Computed values

Crystal, Symmetry, System, Functional, Remark, Result
trigonal W3NbS7Se, "P3m1, #156", "Br-on-Se substitution, substituted fraction x = 1/4", PET-MAD-S 1.6 (machine-learned potential), doubtful: it includes the strain energy of another functional's geometry, substitution energy -0.5 eV
InTe, Fm-3m, "I substituting for Te, 1 in 16", PBEsol, -, density of states within about 0.4 eV of the Fermi level 0.455 states/eV per atom
TaNbCN, P63mc, "neutral C vacancy, 32-atom cell", r2SCAN, -, mean outward shift of the defect site's first shell of neighbours -0.039 Å; largest shift of a host atom 0.064 Å
tetragonal niobium oxide (Nb4O5), "P4_2/nmc, #137", "vanadium-on-Nb substitution, substituted fraction x = 1/16", r2SCAN, -, substitution energy 0.6 eV